Computed values

HSE run on BaPt(CN)4 (space group P4/mmm, No. 123) finished: calculated lowest direct bandgap = 3.49 eV
r²SCAN run on Tl2Pb2Ge2O7 (space group P-3m1, No. 164) finished: maximum eigenvalue of the hole effective-mass tensor = 3.40 m0, vertical energy spacing from the valence band edge to the next band below = 0.33 eV, smallest splitting between the lowest and next conduction bands near the conduction band minimum = 1.35 eV, minimum energy spacing between the highest and second-highest valence bands near the band edge = 0.00 eV, magnitude of the exchange splitting of the conduction band edge = 0.00 eV, absolute VBM offset between spin channels = 0.00 eV
PBEsol, harmonic run on CaSn3 (space group Pm-3m, No. 221) finished: minimum PBEsol ω_opt at Γ (< 0 if imaginary) = 28 cm⁻¹, PBEsol maximum zone-center phonon frequency without the nonanalytic term = 184 cm⁻¹, lowest cell-doubling zone-boundary phonon frequency from PBEsol (imaginary frequencies given as negative) = 43 cm⁻¹, GGA-PBEsol frequency of the leading phonon instability (negative, 0 if absent) = 0 cm⁻¹, highest phonon frequency calculated with PBEsol = 187 cm⁻¹, average phonon frequency (PBEsol) = 100 cm⁻¹
HSE run on Rb2HgO2 (space group I4/mmm, No. 139) finished: calculated lowest direct bandgap = 3.65 eV
r2SCAN+rVV10 run on Ba2OsH6 (space group Fm-3m, No. 225) finished: formation enthalpy = -0.65 eV/atom
r²SCAN run on LiBa2Fe2N3 (space group C2/c, No. 15) finished: net magnetic moment μ = 0.00 μB per atom
r²SCAN run on NaPdAg6 (space group Fm-3m, No. 225) finished: net magnetic moment μ = 0.00 μB per atom
r²SCAN run on RaSrNb2O7 (space group Cmc21, No. 36) finished: formation enthalpy = -3.13 eV/atom
r²SCAN run on YbNiPF (space group P4/nmm) finished: formation enthalpy = -2.16 eV/atom
r²SCAN run on YRu3B2 (space group P6/mmm, No. 191) finished: mass density = 8.73 g/cm3, formation energy ΔEcp relative to the most competing phases = 9 meV/atom, density of states at the Fermi energy = 0.61 per eV per atom
r²SCAN run on RhIrSn2 (space group P-3m1) finished: formation enthalpy = -0.37 eV/atom
r²SCAN run on LiOs2Be7Si2 (space group P3m1) finished: logarithmic average phonon frequency ω_log in r2SCAN = 36.3 meV, r2SCAN London penetration depth λL in the clean limit = 77 nm, intrinsic coherence length ξ0 from r²SCAN = 66 nm, superconducting gap variation over the Fermi surface (r2SCAN) = 31 %, twice the first moment of the Eliashberg function α²F(ω) in r2SCAN = 1442 meV²
r2SCAN+rVV10 run on cesium strontium iodide (space group R-3c, No. 167) finished: formation enthalpy = -1.88 eV/atom
DD-RSH-CAM with spin-orbit coupling run on Cd4N2Te (space group R3, No. 146) finished: calculated band gap = 1.46 eV
r²SCAN run on ScFeB2 (space group Pnma, No. 62) finished: volume = 10.2 Å³ per atom
r²SCAN run on NbZnB4 (space group Immm, No. 71) finished: mass density = 6.04 g/cm3, cohesive energy = 5.63 eV/atom, density of states at the Fermi energy = 0.244 per eV per atom